Simulation summary

- orthorhombic YRhGa in Pnma: r²SCAN formation energy from the elements -0.94 eV/atom
- γ-CoV2O6 in P-1, (110) surface: r²SCAN γ_surf 0.60 J/m2
- monoclinic La3Mn2S6Br in P2_1: HSE06 calculated E_gap 2.89 eV
- hexagonal LiSiB in P6_3mc: r²SCAN elastic shear modulus 132 GPa, Young modulus 290 GPa
- monoclinic Hg2Cd2TeSe3 in C2: r2SCAN+rVV10 bulk modulus 50 GPa
- antiperovskite K3OBr: r²SCAN cell volume per atom 28.0 Å3/atom
- cubic perovskite KPaO3: r²SCAN bulk modulus 144 GPa
- tetragonal Ni3Pd5 in P4/mmm: r²SCAN mass per unit volume 10.93 g/cc, formation energy with respect to competing phases 18 meV/atom, atomisation energy per atom 4.31 eV/atom, DOS at E_F 1.01 per eV per atom
- AgMgGaSe3 in Cm, (51-2) surface: r2SCAN+rVV10 γ_surf 0.52 J/m2
- Sr3Ga2O6 in Pa-3, no spin: r²SCAN formation energy from the elements -2.67 eV/atom
- BaRh5P3 in Cmcm, (001) surface: r²SCAN WF 2.71 eV
- TiMnFe4 in F-43m: r²SCAN bulk modulus 155 GPa
- A-site-ordered perovskite SrCu3Ru4O12: r²SCAN net magnetization 0.25 Bohr magnetons per atom
- SiI2Br in C2/m, (11-1) surface: r2SCAN+rVV10 γ_surf 0.10 J/m2
- tetragonal MgHg2CdTe4 in I-42m: r2SCAN+rVV10 cell volume per atom 34.3 Å3/atom
- orthorhombic TlAgTe in Pnma: HSE06 calculated direct gap E_g^dir 1.22 eV, mass per unit volume 8.48 g/cc, formation energy with respect to competing phases -14 meV/atom